Simulation summary

When the (110) face of CaZn (Pm-3m, #221) (5.1 Å thick film) is calculated with DFT-PBEsol, the E_vac − E_F is 3.04 eV. We ran rigid-ion Morse (force field) on Ba5CaO6 (C2/m) and found that its volume is 19.5 Å³ per atom. We ran DFT-HSE06 on CsRbMg4Hg4As6 (Fmmm, #69) and found that its mean interatomic distance between rubidium and its 20 nearest neighbouring atoms is 4.157 Å. When a V_Sb^{×} center in Ge2SbS3 (P-1, #2) (36-atom cell, μ_i = μ_i(pure element)) is calculated with r²SCAN+SOC (remark: doubtful: it includes the strain energy of another functional's geometry), the formation energy E_f is 0.04 eV.